Computed values

Formula & Case & Method & Remark & Infrared intensity per cell for polarization perpendicular to the surface [km/mol] \\
\hline
SiO2(101) (α-cristobalite, 4.9 single silanols/nm²) & band of the skeletal bend at CH bonded to two C and O (mixed with the rock of CH3 bonded to C; skeletal bend at Hf bonded to two Cl and three O; 2 modes per cell) at the reacting site after the step O-HfCl3* + iPrOH → O-HfCl2(OiPr)* + HCl (earlier: HfCl4 binds at O-H and loses Cl as HCl), 1.6 nm² surface cell & rev-vdW-DF2 & not checked against measurements; the product may have lower forms & 13 \\